Pr₂Ge₂O₇ (No. 227) / r2SCAN meta-GGA (remark: 4f moments left out) / magnetic moment 0.0 μB/atom
Cu5Hg2BeGe2Te10 (I-42m), no spin / r2SCAN meta-GGA / density 6.45 g/cm^3 / crystal binding energy relative to isolated atoms 2.88 eV/atom / electronic DOS g(E_F) 0.214 per eV per atom
ReW₆CuBa₂₀O₄₂ (No. 148) / a learned potential, harmonic, on a structure that the potential relaxed and DFT didn't / lowest zone-center optical phonon frequency (MLIP, imaginary shown as negative) -43 cm⁻¹ / ML-potential frequency of the top Gamma-point phonon excluding the LO shift 825 cm⁻¹ / lowest cell-doubling zone-boundary phonon frequency (MLIP, imaginary modes shown as negative) -43 cm⁻¹ / MLIP minimum phonon frequency ω_min (negative if imaginary, otherwise 0) -43 cm⁻¹ / highest phonon wavenumber calculated with a machine-learning force field 827 cm⁻¹
V5Ni6Sn6 (Cm) / r2SCAN meta-GGA / density 7.49 g/cm^3 / energy relative to competing phases 76 meV per atom / crystal binding energy relative to isolated atoms 4.30 eV/atom / electronic DOS g(E_F) 0.20 per eV per atom
(101)-oriented TiZnNa₂S₄ surface (No. 82) / r2SCAN meta-GGA (remark: perhaps lowered by a distortion) / surface formation energy 0.4 J m-2
Ir₃Al₅Bi₄O₁₈ (No. 3) / the study of doping limits (r2SCAN, against HSE06's band edges) / E_CBM − E_pin for n-type doping 1.50 eV
IrSc₇Br₁₂ (No. 148) / HSE06 hybrid DFT / calculated direct band gap 0.52 eV
KNa₃GeNb₂TeO₁₂ (No. 146) / r2SCAN meta-GGA / B_0 86 GPa
Ba2NiPtO6 (P21/m) / r2SCAN meta-GGA / calculated direct band gap 1.52 eV
Hf₅N₆H₂ (No. 164) / r2SCAN meta-GGA / density 11.48 g/cm^3 / crystal binding energy relative to isolated atoms 6.59 eV/atom / electronic DOS g(E_F) 0.131 per eV per atom
OsMo₂B₂ (No. 127) / r2SCAN meta-GGA / magnetic moment 0.0 μB/atom
CuNi₂Si (No. 139) / r2SCAN meta-GGA / shear modulus μ 58.2 GPa / tensile modulus 160 GPa
(101̄0)-oriented Rh₃SbTe₂ surface (No. 194) / r2SCAN+rVV10 / surface formation energy 0.9 J m-2
Sr16Bi8Sc6InIrO48 (P-1) / r2SCANh / formation energy -2.5 eV/atom
RuPdAs6 (Pn-3), interstitial H / r2SCAN+rVV10 / binding energy E_b of one inserted H atom -0.68 eV / relaxation volume of one H interstitial 4.8 Å3 / ΔM_tot of the cell on adding one H atom 0.00 μ_B
Ag₂Cs₂SiTe₄ (No. 72) / G₀W₀@r2SCAN (with r2SCAN's spin-orbit coupling added) / calculated lowest direct G₀W₀ quasiparticle gap including SOC 2.41 eV / calculated E_g,dir − E_g (G0W0+SOC) 0.07 eV